At the DFT (r2SCAN) level, diffusion of the Mo self-interstitial along the (103)[010] symmetric tilt grain boundary in C11b MoSi2 (remark: not checked against measurements) shows a segregation energy relative to the same defect in bulk MoSi2 (negative = favourable) of -2.17 eV.